DFT results

Within PBEsol on HSE06 geometries, copper on the boron site in boron nitride [No. 216] (charge state +1, total spin 3/2, approximate point group Td (-43m)) is found to have a net spin on all the B atoms of 0.11 electrons, a net spin on all the Cu atoms of 0.78 electrons and a net spin on all the N atoms of 2.11 electrons. An O atom (bonded to Mo) of intact adsorbed MoO2Cl2 on clean (010) surface of β-Ga2O3 (at a coverage of 0.73/nm²) was studied in r²SCAN+rVV10 (remark: the surface is metastable, as it has a lower form; at best metastable, as a reacted form is lower), where its bond length O-Mo equals 1.67 Å and its height above the adsorbate-free surface's top heavy atom equals 3.0 Å. Bi incorporated on the Ga sublattice (Bi_Ga) in ordered Ga0.5Al0.5Sb [P-4m2] (alloy with an ordered atomic arrangement) was studied in r²SCAN+rVV10, where its Bader charge of the Bi atom (defect charge +2) equals 0.19 e, its Bader charge of the Bi atom (defect charge +1) equals 0.28 e and its Bader charge of the Bi atom (defect charge 0) equals 0.36 e. the post-reaction complex for the gas-phase ligand metathesis CoCl2 + Zn(C2H5)2 → Co(C2H5)Cl + Zn(C2H5)Cl (spin multiplicity 4) was studied in ωB97X-D3(BJ), where its Co-Cl distance (bond that the reaction breaks) equals 2.33 Å, its Co-Cl Mayer bond order (bond that the reaction breaks) equals 0.53, its Zn-C distance (bond that the reaction breaks) equals 4.98 Å, its Zn-C Mayer bond order (bond that the reaction breaks) equals 0.00, its Co-C distance (bond that the reaction forms) equals 1.96 Å and its Co-C Mayer bond order (bond that the reaction forms) equals 1.05. the reaction Ni(tmeda)Cl2(g) + 2 Al(C2H5)3(g) → Ni(s) + 2 Al(C2H5)2Cl(g) + tmeda(g) + C2H4(g) + C2H6(g) (tmeda: tetramethylethylenediamine) was studied in RPBE//rev-vdW-DF2 (remark: this method missed its lab check, putting depositions too far uphill), where its reaction free energy with each gas at 1 bar (200 °C) equals -3.67 eV, its reaction free energy with each gas at 1 bar (300 °C) equals -3.97 eV and its reaction free energy with each gas at 1 bar (400 °C) equals -4.27 eV. Within r²SCAN+rVV10, the reaction Na-O + HF → Na-F + H-O of one molecule with one Na-O bond in glassy Na2Si2O5 (at one 2.39 Å bond picked as typical, with the attacked Na bonded to 4 O, and the leaving O to 1 Si and 5 Na at angles of 80°, 81°, 105°, 117° and 155° to the bond) (remark: this method missed its lab check on reaction energies; a learned potential made the glass; other bonds change too; the search is unsure in glasses with a metal; the molecule falls apart with no barrier) is found to have a free energy of reaction (each gas at 1 bar, 25 °C) of -0.53 eV, a free energy of reaction (each gas at 1 bar, 400 °C) of 0.06 eV and a free energy of reaction (each gas at 1 bar, 900 °C) of 0.83 eV. Within hybrid DFT (HSE06), the La-Hf pair (La_Al–Hf_Al) in α-alumina (charge 0, spin 1/2, about C3 symmetry, nucleus: Al with 6 O at 1.82 to 1.99 Å, 2.89 Å from the atom with the most spin, mean of 3 alike) (remark: the isotropic part lacks core polarization) is found to have an isotropic ²⁷Al hyperfine coupling a of 5.29 MHz and an axial ²⁷Al hyperfine coupling b (A∥ = a + 2b) of 0.44 MHz. Within rev-vdW-DF2, the band of the rock of CH3 bonded to three Ru (the lower in wavenumber of 2 such; one mode per cell) at the reacting site after the step AlMe2(OiPr) → AlMe(OiPr)* + Me* on adsorbate-free Ru(0001) (in-plane cell area of 1.0 nm²) (remark: not checked against measurements; the product may have lower forms) is found to have an infrared intensity (per cell, field normal to the surface) of 0.1 km/mol. An O atom (neighbours Zn at 1.98 Å (which has 4 O), Zn at 2.04 Å (4 O), In at 2.18 Å (5 O), In at 2.26 Å (5 O); 2.41 Å from the defect) at an O vacancy (charge +2; the missing O was bonded to 2 In and 1 Zn; nearest metals Zn at 2.2 Å, In at 2.6 Å, In at 2.6 Å, Zn at 2.9 Å and In at 3.1 Å) in non-crystalline In–Ga–Zn oxide with [In]:[Ga]:[Zn] = 3:1:2 was studied in LAK ΔSCF on r²SCAN geometries (remark: not checked against measurements; a learned potential made the glass; without the cell's charged background, about 0.2 eV higher per unit of positive charge), where its core-level O 1s binding-energy shift (relative to its element's mean in the defect-free film) equals 0.79 eV. Within DFT (r2SCAN), ZnTe (F-43m) with Li replacing 1.56% of the Zn atoms (2.8×10²⁰ cm⁻³) (periodic dopant array, charge state q = 0, cell fixed to the undoped r2SCAN+rVV10 lattice, no SOC) (remark: not checked against measurements) is found to have a shift of the valence band edge on doping (aligned at the host's cores) of 0.030 eV, a spectral weight kept by the valence band edge of 98 %, a share of the valence band edge on Li of 0.2 %, a shift of the conduction band edge on doping (aligned at the host's cores) of 0.035 eV, a spectral weight kept by the conduction band edge of 97 % and a share of the conduction band edge on Li of 0.0 %. the reaction Al(N(CH3)2)(acac)* → Al(N(CH3)2)* + acac* on Al-terminated NiAl(100) (acac: acetylacetonate) was studied in r²SCAN+rVV10//rev-vdW-DF2 (remark: the same calculation in rev-vdW-DF2 missed its lab check), where its activation barrier from the adsorbed reactant equals 1.20 eV. Within PBE0-D3(BJ)//ωB97X-D3(BJ), the homogeneous gas-phase protolytic reaction between InCl3 and PH3 producing In(PH2)Cl2 and HCl (remark: the same calculation in ωB97M-V missed its lab check on activation energies) is found to have an activation enthalpy at 298 K (from separated reactants, singlet path) of 35.2 kJ/mol. As incorporated on the Zr sublattice (As_Zr) in monoclinic zirconia [P2_1/c] (net magnetization 1 μB (q = -2), 0 μB (q = -3)) was studied in DD-r²SCAN + one-dimensional multiphonon theory with HSE06 coupling (remark: one charge is never the lowest (negative U); the same atoms are lower as another defect; a lower electronic state was found; such values missed their lab check badly, and real capture can be far faster), where its direct multiphonon capture cross-section at 300 K (electron capture at charge -2) equals 3.5e-18 cm². H_i in a-In-Ga-Sn-O (In:Ga:Sn = 4:1:1) (mean value over samples) was studied in HISS + transition-state theory with r²SCAN prefactors (remark: a learned potential made the glass; the activation energy is too high, to judge by measurements on In-Ga-Zn oxides), where its log10 of the defect's diffusivity in cm²/s (charge +1, at 100 °C) equals -20.7, its log10 of the defect's diffusivity in cm²/s (charge +1, at 200 °C) equals -16.6, its log10 of the defect's diffusivity in cm²/s (charge +1, at 300 °C) equals -14.0 and its log10 of the defect's diffusivity in cm²/s (charge +1, at 400 °C) equals -12.1. The S-S pair (S_Ge–S_Ge) in diamond-cubic germanium (expt. lattice, Q = +2) was studied in DFT (r2SCAN), where its Bader charge of Ge (mean over 6 atoms 3.2 Å from the defect's centre) equals 0.27 e, its Bader charge of Ge (mean over 4 atoms 4.1 Å from the defect's centre) equals 0.01 e and its Bader charge of Ge (mean over 6 atoms 5.2 Å from the defect's centre) equals 0.01 e. Within DFT (r2SCAN), an In atom (neighbours O at 2.15, 2.17, 2.22 and 2.43 Å; H at 1.73 Å; nearest metal Ga at 3.17 Å; 1.73 Å from the defect) at an O vacancy holding two H (charge 0; as two H on metals; the missing O was bonded to 3 In and 1 Ga; nearest metals Ga at 1.8 Å, In at 2.3 Å, In at 2.4 Å, In at 2.5 Å and In at 3.6 Å) in non-crystalline In–Ga–Zn oxide with [In]:[Ga]:[Zn] = 10:1:1 (remark: not checked against measurements; a learned potential made the glass; includes a lasting rearrangement of the glass; with the core hole its sign may differ) is found to have an initial-state In 1s binding-energy shift (relative to its element's mean in the defect-free film) of 0.50 eV and an initial-state In 1s binding-energy shift (relative to the same atom without the defect) of -0.32 eV. Sodium on the gallium sublattice at a threading edge dislocation with b = 1/3⟨11-20⟩ in GaN (gallium nitride) [P6_3mc] (Burgers vector 1/3⟨11-20⟩, line along [0001], glide plane (1-100), core structure: 8 ring, one defect per 10.4 Å of line) was studied in DFT (r2SCAN) (remark: this method missed its lab check in Si; the clean core has a lower form, which was corrected for; the core shifts or is rebuilt, so it depends on the defects' spacing), where its binding energy to the dislocation (positive if they attract, Fermi level 0.5 eV above the valence band) equals 3.15 eV and its binding energy to the dislocation (positive if they attract, Fermi level 2.03 eV above the valence band) equals 2.37 eV. TiF4 on Si-terminated C54 TiSi2(111) with 17.6 preadsorbed H atoms per nm² (in-plane cell area 1.36 nm²) was studied in optB88-vdW//rev-vdW-DF2 (remark: the same calculation in rev-vdW-DF2 missed its lab check on clean surfaces; the surface itself rearranges; the layer has a lower arrangement that the search missed; the search may have missed a lower arrangement of the layer; may include a further rebuilding of the surface), where its adsorption energy (negative if bound) equals -0.35 eV and its change in adsorption energy from the clean surface (positive if weaker) equals -0.04 eV. Within rev-vdW-DF2, the band of the umbrella of CH3 bonded to Ge (one mode per cell) at the reacting site after the step SiH3CH3(g) → SiH3* + CH3* (at the two atoms of one dimer (bare Ge and bare Ge)) on Si(001)-(2×1):H surface (termination intact outside the sites involved) (in-plane cell area of 2.4 nm²) (remark: not checked against measurements; the product may have lower forms) is found to have an infrared intensity (per cell, field normal to the surface) of 1.7 km/mol. Sn segregant at the Ta-terminated Mo(110)/WC-type TaN(0001) coincidence interface (areal solute density 1/1.05 nm⁻², commensurate 15:14 surface cells, θ = 0.4°, ε(TaN) = 1.4%, -0.7%) was studied in DFT (PBEsol) (remark: the same calculation in r2SCAN missed its lab check; an idealized interface, with no sites tried inside the TaN), where its Rice-Wang change in the work of separation per solute atom (negative if embrittling) (solute on the TaN fracture surface) equals -1.19 eV. Within HSE06 on r²SCAN geometries, the recoil ejection of Mg from the surface of bare (100)-oriented MgO surface (recoil of an Mg lying 0.04 Å below the topmost atom (5 Mg-O bonds to the surface) at 25° to the outward normal, random open azimuth, 1.41 nm² supercell at 0 K) (remark: not checked against measurements) is found to have a frozen-atom removal energy (to take neutral Mg far away with every atom frozen) of 11.43 eV. A gain peak (mostly the O-H stretch of hydrogen-bonded OH bonded to three Hf) in the infrared difference spectrum (after less before, reacting groups only, field normal to the surface, 20 cm-1 line width) of the step N-H* + HfCl4 → N-HfCl3* + HCl on aminated monoclinic HfO2(001) with 3.8 bridging NH2 and 3.8 bridging OH per nm² (in-plane cell area of 1.1 nm²) was studied in r²SCAN+rVV10 (remark: such values missed their lab check in r2SCAN+rVV10; the product may have lower forms), where its harmonic wavenumber equals 3531 cm-1. Within RPBE on r²SCAN+rVV10 geometries, a short-circuited Mo(110)/Hf0.5Zr0.5O2(001)/Mo(110) capacitor with a polar Pca2_1 film (8 cation planes thick, ordered alloy, bcc Mo strained to the film, abrupt single-domain model, polarization referenced to cubic fluorite, at the top interface all outermost cations replaced by V and 1/2 O added per outermost cation, P pointing away from the top interface) (remark: not checked against measurements; sensitive to spin) is found to have an out-of-plane electric field in the film (negative if it opposes the polarization) of -3.9 MV/cm. Within LDA on PBEsol geometries, antisite disorder in CoAl [Pm-3m] (long-range order parameter 0.75, where 1 is ordered and 0 random, begun with parallel moments) (remark: from only two cells) is found to have a mean size of an atom's magnetic moment of 0.18 μB and a largest size of an atom's magnetic moment of 1.62 μB. An O atom (bonded to 2 In, 1 Ga and 1 Zn; 3.37 Å from the defect) at interstitial H (charge +1; as a hydroxyl; nearest metals Ga at 2.3 Å, In at 2.5 Å, Zn at 2.5 Å, In at 2.8 Å and In at 3.4 Å) in amorphous InGaZnO4 was studied in HSE06 on r²SCAN geometries (remark: such values missed their lab check; a learned potential made the glass; includes a lasting rearrangement of the glass; the sign means little, as η is near 1), where its quadrupole coupling C_Q of ¹⁷O equals -2.45 MHz. The Ti-Si pair (Ti_Hf–Si_Hf) in zircon-type hafnium silicate (charge +1, spin 1/2, about C1 symmetry, nucleus: O with 1 Si at 1.64 Å and 2 Hf at 2.14 to 2.24 Å, 2.54 Å from the atom with the most spin) was studied in PBEsol on HSE06 geometries (remark: the sign means little, as η is near 1), where its quadrupole coupling eQVzz/h of ¹⁷O equals -1.90 MHz. Within ωB97M-V//r²SCAN+rVV10, the reaction In(PEt3)* + 3 F* → In vacancy + InF3(PEt3)(g) at a top In atom (originally bonded to 3 O and 3 F) on F-terminated bixbyite In2O3(111) (3.4 F nm⁻²) (surface area of 1.78 nm² per cell) (remark: not checked against measurements; a state may be metastable) is found to have a desorption energy of the etch product of 6.15 eV. An O atom (bonded to 2 In and 1 Ga; 2.55 Å from the defect) at an O vacancy holding two H (charge 0; as two H on metals; the missing O was bonded to 1 In and 2 Ga; nearest metals Ga at 1.9 Å, Ga at 2.0 Å, In at 2.5 Å, In at 3.1 Å and In at 3.3 Å) in amorphous In-Ga-O with In:Ga = 2:1 was studied in DFT (r2SCAN) (remark: such values missed their lab check; a learned potential made the glass), where its quadrupole coupling C_Q of ¹⁷O equals 4.69 MHz and its field-gradient asymmetry η equals 0.45. Within HSE06-D3(BJ)//r²SCAN+rVV10, the etch step *ZnCl + HCl(g) → *ZnCl-Cl + H (on 1 S) (HCl splitting its H-Cl bond; once the site has reacted with 1 HCl) on clean zincblende ZnS(110) (surface area of 1.22 nm² per cell) (remark: not checked against measurements; other bonds change too) is found to have an energy of the same dissociation (from the separated reactants to its lowest product found, which may be bonded otherwise than in the equation) of -0.42 eV. the gas-phase protolysis SnCl2 + PH3 → Sn(PH2)Cl + HCl was studied in PBE0-D3(BJ)//ωB97X-D3(BJ) (remark: the same calculation in ωB97M-V missed its lab check on activation energies; the saddle lies below the separated products), where its activation enthalpy at 298 K (from separated reactants, singlet path) equals 59.6 kJ/mol. Within BEEF-vdW on rescaled rev-vdW-DF2 geometries, the Si-terminated tetragonal WSi2(112) surface with one Si atom at 4.4 Å depth replaced by Sc (remark: the same calculation in rev-vdW-DF2 missed its lab check on pure metals) is found to have a substitution energy (Sc taken from solid Sc, Si returned to solid Si) of 1.07 eV. An O atom (bonded to 3 In and 1 Zn; 3.06 Å from the defect) at interstitial H (charge -1; as H on metal; nearest metals In at 1.8 Å, In at 1.9 Å, Zn at 2.9 Å, In at 3.0 Å and In at 3.2 Å) in amorphous In-Zn oxide (In:Zn = 2:1) was studied in DFT (r2SCAN) (remark: not checked against measurements; a learned potential made the glass; usually not the lowest form at this charge; without the cell's charged background, about 0.2 eV higher per unit of positive charge; with the core hole its sign may differ), where its initial-state O 1s binding-energy shift (relative to its element's mean in the defect-free film) equals -0.33 eV and its initial-state O 1s binding-energy shift (relative to the same atom without the defect) equals 0.04 eV.